Simulation summary

tetragonal Sr2SnTiO6 (strontium tin titanium oxide) (space group I4/m, tetragonal), -1.5% biaxial strain in the (100) plane by DFT (PBEsol) => unit-cell edge length c 7.909 Å, theoretical density 5.916 g/cm3, average nearest-neighbor distance 2.074 Å, distance from titanium to the closest atom in its first coordination shell 1.927 Å, distance from titanium to the furthest atom in its first coordination sphere 1.954 Å, strain along the (100) plane normal 1.141 %